Mg2TiGeO6 in R3; PBEsol; wavenumber of the lowest-lying optical phonon at the Brillouin zone centre (negative if imaginary): 197.8 1/cm
ordered Ta0.25Nb0.75O2 in C2/m; MACE-MPA-0 (machine-learned potential); wavenumber of the lowest-lying optical phonon at the Brillouin zone centre (negative if imaginary): -165.6 1/cm
ordered GaTe0.5Se0.5, free-standing 2D crystal, +2% uniaxial strain in its plane, at right angles to a shortest lattice vector; r2SCAN; wavenumber of the lowest-lying optical phonon at the Brillouin zone centre (negative if imaginary): 45.35 1/cm
NiAs-type PtSn; PET-OMAD-S (machine-learned potential); wavenumber of the lowest-lying optical phonon at the Brillouin zone centre (negative if imaginary): 79.42 1/cm
ordered Ge0.25Si0.75 in P3m1, +2% biaxial strain in the (10-10) plane; GFN1-xTB (tight binding); wavenumber of the lowest-lying optical phonon at the Brillouin zone centre (negative if imaginary): 81.44 1/cm
ordered AlP0.25Sb0.75 in P-4m2, +3% shear strain between [001] and [110]; PET-MAD-S 1.6 (machine-learned potential); wavenumber of the lowest-lying optical phonon at the Brillouin zone centre (negative if imaginary): 60.84 1/cm
AgSn in R-3m, on the lattice of AgAl; PBEsol; wavenumber of the lowest-lying optical phonon at the Brillouin zone centre (negative if imaginary): 101.0 1/cm
ZrTi2 in P6/mmm, +1.5% biaxial strain in the (0001) plane; EAM (force field); wavenumber of the lowest-lying optical phonon at the Brillouin zone centre (negative if imaginary): -58.59 1/cm